Calculated properties

| formula | symmetry | case | method | elastic strain energy [meV/atom] | average in-plane normal stress (+ tensile, − compressive) [GPa] |
|---|---|---|---|---|---|
| MgSnBr6 | R-3 | +3% biaxial strain in the (0001) plane | r²SCAN | 5.493 | 0.927 |
| TiGeO4 | I-4m2 | under biaxial strain of -2.4% in the (001) plane | rigid-ion Morse (force field) | 13.69 | -8.454 |